Calculations on an isolated ruthenium adatom on a two-layer pseudomorphic ruthenium film on the (111) surface of copper with DFT-PBEsol (remark: the same calculation in r2SCAN+rVV10 missed its lab check on metal adatoms; the adatom is partly embedded, or the surface buckles under it; probably depends on the cell's size; functionals disagree on its spin; the added element's arrangement is assumed) yield an adsorption energy relative to the free atom (negative = bound) of -8.147 eV.

Calculations on rearranged F-containing amorphous SiO<sub>2</sub> after replacement of 4.1 O/nm² with 2 F each (A = 1.45 nm² per surface cell) with r2SCAN+rVV10 (remark: a rebuilt layer, which a real surface needn't reach; one patch of a glass that a learned potential made) yield a vacuum-referenced VBM of the slab's upper half of -9.39 eV and a vacuum-referenced CBM projected on the upper half of the slab of -2.48 eV.

With harmonic transition-state theory on optB88-vdW//rev-vdW-DF2, we obtain for the reaction Co(Me-amd)* → Co* + Me-amd* on Co/Si-terminated CoSi(100) (Me-amd: N,N'-dimethylacetamidinate) (remark: the same calculation in rev-vdW-DF2 missed its lab check on barriers) a log10(k<sub>1</sub>/s⁻¹), forward step, T = 200 °C of 6.5, a log10(k<sub>1</sub>/s⁻¹), forward step, T = 300 °C of 7.7, a log10(k<sub>1</sub>/s⁻¹), forward step, T = 400 °C of 8.4 and a log10 of the reverse reaction rate per site in s⁻¹ at unit coverages and 300 °C of 10.0.

With r2SCAN+rVV10, we obtain for atomic O adsorbed on bare θ-TaN(0001), ending in Ta (adsorbate surface density 1.12 × 10¹⁸ m⁻²) (remark: the surface is metastable, as it has a lower form) a shortest adsorbate–surface O–Ta distance of 2.03 angstrom.